PBEsol run on monoclinic Sn2ZrSiGe4 (#6) finished: volume = 26.7 Å³ per atom